Simulation summary

With r2SCAN with HSE06 band edges, we obtain for Ti_In in Al₃InP₄ (P4̄3m) (ordered phase of the alloy) (remark: less sure for a partly filled d or f shell; the host's gap may be too narrow; this method missed its lab check) an E(+1/0) - E_VBM of 1.23 eV, an E_CBM - E(+1/0) of 1.18 eV, an E(0/-1) - E_VBM of 2.05 eV and an E_CBM - E(0/-1) of 0.35 eV.
Calculations on Ag_Zr in ZrHfO₄ (P2₁) (ordered phase of the alloy) with r2SCAN with HSE06 band edges (remark: less sure for a partly filled d or f shell; the host's gap may be too narrow) yield an E(+1/0) - E_VBM of 0.97 eV, an E_CBM - E(+1/0) of 4.73 eV, an E(0/-1) - E_VBM of 1.32 eV, an E_CBM - E(0/-1) of 4.39 eV, an E(-1/-2) - E_VBM of 1.98 eV and an E_CBM - E(-1/-2) of 3.72 eV.
With DD-RSH-CAM, we obtain for Taᵢ in Al₇BN₈ (Cm) (ordered phase of the alloy) (remark: a lower state may be missing; spin-orbit coupling matters here, and is left out; less sure for a partly filled d or f shell; this method missed its lab check) an E(0/-1) - E_VBM of 3.69 eV and an E_CBM - E(0/-1) of 2.21 eV.
Calculations on Cr_B in zinc-blende BN (net magnetization 4 μB (q = -1), 5 μB (q = -2)) with HISS (remark: this method missed its lab check) yield an E(-1/-2) - E_VBM of 6.36 eV and an E_CBM - E(-1/-2) of 0.29 eV.
With hybrid DFT (HSE06), we obtain for the B_Al-Hᵢ associate in 2H-AlN (net magnetization 0 μB (q = +1), 1 μB (q = 0)) (remark: one charge is never the lowest (negative U)) an E(+1/0) - E_VBM of 4.36 eV and an E_CBM - E(+1/0) of 1.23 eV.
With DD-r2SCAN, we obtain for the Hf_Si-P_Si associate in beta-Si₃N₄ (charge-state-specific ground-state geometry) (remark: its two charges lie on unlike sites or axes; not checked against measurements) an E(-1/-3) - E_VBM of 5.19 eV, a shift per unit pressure of the (-1/-3) defect level measured from the valence band edge, ET − EV of 7 meV/GPa and a ∂(E_CBM − ε(-1/-3))/∂P of 7 meV/GPa.
Calculations on Pb_Ba in rhombohedral TiBaO₃ (R3m) with DD-RSH-CAM (remark: spin-orbit coupling matters here, and is left out) yield an E(+2/0) - E_VBM of 1.19 eV and an E_CBM - E(+2/0) of 4.00 eV.
With r2SCAN with HSE06 band edges, we obtain for Feᵢ in luzonite AlGa₃As₄ (P4̄3m) (ordered phase of the alloy) (remark: a lower state may be missing; less sure for a partly filled d or f shell; a charge may not be stable) an E(+2/+1) - E_VBM of 0.13 eV and an E_CBM - E(+2/+1) of 1.54 eV.
With hybrid DFT (HSE06), we obtain for Crᵢ in CaF₂ (Fm3̄m) (remark: a lower state may be missing; less sure for a partly filled d or f shell; a charge may not be stable; the host's gap may be too narrow; this method missed its lab check) an E(-3/-4) - E_VBM of 9.41 eV and an E_CBM - E(-3/-4) of 0.03 eV.
Calculations on Ru_Sn in rutile SnO₂ (net magnetization 3 μB (q = +1), 2 μB (q = 0)) with HISS (remark: this method missed its lab check) yield an E(+1/0) - E_VBM of 1.68 eV and an E_CBM - E(+1/0) of 2.37 eV.
With DD-RSH-CAM, we obtain for Bi_Ge in Ge₄Se₃S (P1̄) (chemically ordered alloy, 2i lattice site, coordination shell of 1 S and 2 Se with mean radius 2.53 Å) (remark: spin-orbit coupling matters here, and is left out; this method missed its lab check) an E(+1/-1) - E_VBM of 1.15 eV and an E_CBM - E(+1/-1) of 0.26 eV.
With DFT (r2SCAN), we obtain for the Mg_Al-Zn_Al associate in sapphire (Al₂O₃) (charge-state-specific ground-state geometry) (remark: its two charges lie on unlike sites or axes; not checked against measurements) an E(0/-1) - E_VBM of 0.57 eV, a shift per unit pressure of the (0/-1) defect level measured from the valence band edge, ET − EV of 3 meV/GPa and a ∂(E_CBM − ε(0/-1))/∂P of 47 meV/GPa.